Calculated properties

Within r²SCAN, oxygen vacancy with incorporated sulfur near the interface of amorphous SiO2 on amorphous InGaZnO4, model 2 (a-SiO2 side of interface 1, d = 1.7 Å) (remark: one site in one model; not checked against measurements) is found to have a binding energy (positive if bound) relative to a free S atom (charge 0 before and after) of 5.49 eV and a binding energy (positive if bound) relative to a free S atom (Fermi level at the CBM of amorphous InGaZnO4) of 5.49 eV.

Within r²SCAN, an O vacancy with added S near the interface of amorphous Al2O3 on amorphous InGaZnO4 (0.6 Å into the amorphous Al2O3 from interface 1) (remark: one site in one model; a lower structure may be missing; includes a wider rearrangement of the stack; its depth differs with its charge; not checked against measurements) is found to have a binding energy (positive if bound) relative to a free S atom (Fermi level at the VBM of amorphous InGaZnO4) of 2.81 eV and a binding energy (positive if bound) relative to a free S atom (Fermi level at mid-gap of amorphous InGaZnO4) of 1.30 eV.

oxygen vacancy with incorporated sulfur near the interface between amorphous HfO2 and the amorphous In2O3 beneath it (a-HfO2 side of interface 1, d = 2.0 Å) was studied in HSE (remark: one site in one model; a lower structure may be missing; includes a wider rearrangement of the stack; not checked against measurements), where its binding energy (positive if bound) relative to a free S atom (charge +2 before and after) equals 2.69 eV and its binding energy (positive if bound) relative to a free S atom (Fermi level at the CBM of amorphous In2O3) equals 2.69 eV.